Crystal, Symmetry, Theory, Result
Hg₂(H₄TeO₆)(H₆TeO₆)·2H₂O, "P1̄, no. 2", r2SCAN+rVV10, electron occupation of the 5d subshell per mercury atom 9.9; occupied Hg 5d band center relative to the valence band maximum -4.51 eV; electron occupation of the 1s subshell per hydrogen atom 0.3; occupied H 1s band center relative to the valence band maximum -6.69 eV; electron occupation of the 5s subshell per tellurium atom 0.7; occupied Te 5s band center relative to the valence band maximum -10.62 eV
NpCrNa₂Se₄, "P2/m, no. 10", DFT (r2SCAN), formation energy -1.38 eV per atom
W₃SnRb₂O₁₂, "C2, no. 5", DFT (r2SCAN), principal EFG component Vzz at the Rb site -1.77 ×10²¹ V/m²; asymmetry parameter of the electric field gradient at Rb 0.66; absolute value of eQV_zz/h at the rubidium nucleus 5.70 MHz; frequency of the uppermost Rb NQR line 3.05 MHz; principal EFG component Vzz at the Sn site -1.42 ×10²¹ V/m²; asymmetry parameter of the electric field gradient at Sn 0.72
TeClF3, P41, r2SCAN+rVV10, energy above the convex hull 50 meV per atom; cohesive energy Ec 3.15 eV per atom; volumetric mass density 3.35 g/cm3; spin-orbit-corrected formation energy per atom -1.841 eV per atom
BiCuS2, Pm, r2SCAN + spin-orbit coupling, VB spin splitting 26 meV; CB spin splitting 10 meV
AlVNbTi, "F4̄3m, no. 216", DFT (r2SCAN), average atomic basin volume of titanium from Bader analysis 11.9 Å^3; average atomic basin volume of niobium from Bader analysis 20.8 Å^3; average atomic basin volume of vanadium from Bader analysis 14.6 Å^3; average atomic basin volume of aluminum from Bader analysis 17.6 Å^3
IrRh₂CoLa₈, "P2/m, no. 10", DFT (r2SCAN), mean atoms-in-molecules (AIM) charge on La 1.02 e; mean atoms-in-molecules (AIM) charge on Co -1.81 e; mean atoms-in-molecules (AIM) charge on Rh -2.03 e; mean atoms-in-molecules (AIM) charge on Ir -2.28 e
Mo₂NbTi₂, "R3̄m, no. 166", DFT (r2SCAN), average atomic basin volume of titanium from Bader analysis 11.2 Å^3; average atomic basin volume of niobium from Bader analysis 17.5 Å^3; average atomic basin volume of molybdenum from Bader analysis 21.1 Å^3
SeS, "P2₁2₁2₁, no. 19", r2SCAN + spin-orbit coupling, Eg (r2SCAN+SOC) 1.41 eV
RhNiFe₆, "Cmmm, no. 65", DFT (r2SCAN), spectral width of the hyperbolic regime 0.00 eV; average imaginary part of the interband relative permittivity (800–2500 nm) 36
ZrCuNaS₃, "Cmcm, no. 63", DFT (r2SCAN), average atomic basin volume of sodium from Bader analysis 9.8 Å^3; average atomic basin volume of copper from Bader analysis 12.4 Å^3; average atomic basin volume of zirconium from Bader analysis 12.4 Å^3; average atomic basin volume of sulfur from Bader analysis 27.6 Å^3
Rh₂GeP, "Pmc2₁, no. 26", DFT (r2SCAN), N(EF) 0.15 per eV per atom